Computed values

1. substitutional H on an O site in amorphous indium titanium oxide (In/Ti = 5/1): r2SCAN (remark: a learned potential made the glass; not checked against measurements) standard deviation of the per-H reaction energy for H uptake by the vacancy from H2 gas across sites, charge state 0 when empty, +1 when filled, EF at the conduction band minimum 0.42 eV, standard deviation of the per-H reaction energy for H uptake by the vacancy from H2 gas across sites, charge state +2 when empty, +1 when filled, EF at the conduction band minimum 0.56 eV
2. substitutional H on an O site in amorphous indium silicon oxide (In/Si = 14/1): r2SCAN (remark: a learned potential made the glass; not checked against measurements; only 6 of 12 sites gave a value) standard deviation of the per-H reaction energy for H uptake by the vacancy from H2 gas across sites, charge state 0 when empty, +1 when filled, EF at the conduction band minimum 0.24 eV